At the PBEsol + Boltzmann transport level, Pnma Rh2Si(010) with one adsorbed N atom per cell (80 Å² surface cell) (remark: the same calculation in r2SCAN missed its lab check on pure metals; a wider cell would probably scatter more) shows a 1 − p, with p the Fuchs specularity parameter (0 for specular reflection) of 0.646, a direction-averaged (ρ − ρ_bulk)·d per surface of a thick film of 14.68 μΩ cm nm, a (ρ_film − ρ0)·t/2 for a thick film with two identical surfaces, j ∥ [100] of 19.62 μΩ cm nm, a (ρ_film − ρ0)·t/2 for a thick film with two identical surfaces, j ∥ [001] of 9.75 μΩ cm nm, a defect cross-section for diffuse scattering of 17.1 Å² and a surface-defect resistivity increase times thickness, referred to the clean surface, per 1 nm⁻² of defects of 3.88 μΩ cm nm.
At the PBEsol + Boltzmann transport level, fcc Cu(100) with an ordered adlayer of one O atom per primitive surface cell (primitive surface cell) (remark: the same calculation in r2SCAN missed its lab check; the layer's order was imposed; the layer has no moiré or disorder to scatter from) shows a 1 − p, with p the Fuchs specularity parameter (0 for specular reflection) of 0.003 and a surface-scattering contribution to the resistivity–thickness product per surface, thick-film limit of 0.03 μΩ cm nm.